crystal	symmetry	case	observed	functional	result
Ba4Cu2O7	P21/c	-	-	r2SCAN+U	ΔEf -2.1 eV/atom
MgTe₄Zn₃	I4̄2m	gap: own, wavelength: 589, thickness: 500	-	r2SCAN with independent particles and r2SCANh's gap	spread of the absorption onset energy E_onset between polarisations 0.00 eV; absorption coefficient at 589 nm 0.00 per μm; photovoltaic efficiency limit for an absorber thickness of 500 nm 11.0 %; ion-clamped dielectric constant within the independent-particle approximation (IPA) 6.62
Hg₄STe₃ (110) surface	P4̄m2	-	-	r²SCAN	valence band maximum below the vacuum level 5.3 eV
TiTaO4	I41md	-	-	r2SCAN+U	theoretical EP at the smallest direct gap 0.00 eV; theoretical absorption onset offset E_onset − Eg 0.68 eV; optical anisotropy Δn (589 nm) 0.590; refractive index n (λ = 589 nm) 2.65
Cr₃NRh	Pm3̄m	-	-	r²SCAN	solar absorptivity of a planar surface 41 %; T_vis (daylight, 10 nm thick film) 21 %; localised surface plasmon Q factor (−ε1/ε2) for 633 nm light 0.10; reflectivity R(λ = 633 nm) 59 %; redness minus yellowness (a* − b*) -2.5
spinel Na₂O₄W	-	gap: HSE06, wavelength: 589, thickness: 500	-	r²SCAN	theoretical EP at the smallest direct gap 1.24 eV
Al₂GeN₄Zn	I4̄2m	-	-	r2SCAN+D4	ρ_calc 4.78 g/cm³; energy above the convex hull of competing phases 9 meV/atom
Ag₃Li	I4/mmm	-	-	anisotropic Eliashberg theory in r2SCAN	anisotropic Eliashberg Tc (r2SCAN) 0.0 K
BaSe₃	Aea2	-	-	r2SCAN+rVV10	total magnetic moment per atom 0.0 Bohr magnetons per atom
Br₄CoCu	P2/m	-	-	r²SCAN	total magnetic moment per atom 0.0 Bohr magnetons per atom
C-type O₃Sc₂	-	-	electronic permittivity = 4 (square of refractive index)	HSE06, on the structure from r2SCAN	high-frequency dielectric constant (HSE06) 3.91
Ca₁₁Fe₂N₁₀	Cm	-	-	HSE06	cutoff MFP giving half of the total lattice thermal conductivity at 300 K by the BTE with the HSE06 hybrid functional 15.9 nm; fraction of the scattering of heat-carrying phonons arising from four-phonon (4ph) processes in an HSE06 Boltzmann transport calculation at 300 K 6.3 %